DFT results

crystal & space group & functional & remark & result & measured \\
\hline
KHf2PbSe6 & C2/c & r2SCAN & - & theoretical density 6.138 g/cm³; mean nearest-neighbour distance 2.729 Å; a 16.05 Å; unit-cell parameter b 12.44 Å; unit-cell parameter c 6.352 Å; conventional unit cell angle β 113.2 deg & - \\
CaHgAl$_{4}$Ge$_{2}$ & R-3m & r2SCAN & - & theoretical density 4.893 g/cm³; mean nearest-neighbour distance 2.641 Å; a 4.257 Å; unit-cell parameter c 32.03 Å; ⟨d$_{NN}$⟩ (Hg site, 8-fold coordination) 2.650 Å & - \\
Nb$_{4}$Au$_{3}$ & P6/mmm & r2SCAN & - & theoretical density 12.80 g/cm³; mean nearest-neighbour distance 2.663 Å; a 5.314 Å; unit-cell parameter c 5.106 Å; ⟨d$_{NN}$⟩ (Au site, 4-fold coordination) 2.657 Å & - \\
Rb$_{2}$SeI$_{6}$ & Fm-3m & HSE06 & - & theoretical density 4.346 g/cm³; mean nearest-neighbour distance 3.082 Å; a 11.56 Å; d$_{avg}$ (I site to first-shell neighbours) 2.794 Å & - \\
TiTaMn$_{4}$ & F-43m & r2SCAN & doubtful & theoretical density 9.325 g/cm³; mean nearest-neighbour distance 2.554 Å; a 6.836 Å; ⟨d$_{NN}$⟩ (Mn site, 6-fold coordination) 2.417 Å & - \\
D024 ZrPd3 & P63/mmc & PBEsol & - & theoretical density 10.90 g/cm³; mean nearest-neighbour distance 2.782 Å; a 5.605 Å; unit-cell parameter c 9.197 Å; ⟨d$_{NN}$⟩ (Zr site, 12-fold coordination) 2.812 Å & a = 5.623, c = 9.254 Å (TiNi3 type) \\
ScRh$_{4}$Al$_{3}$ & R-3m & r2SCAN & - & theoretical density 7.974 g/cm³; mean nearest-neighbour distance 2.563 Å; a 4.295 Å; unit-cell parameter c 21.02 Å; d$_{avg}$ (Al site to first-shell neighbours) 2.758 Å & - \\
RuPtAl2 & Cmcm & r2SCAN & - & theoretical density 10.70 g/cm³; mean nearest-neighbour distance 2.576 Å & - \\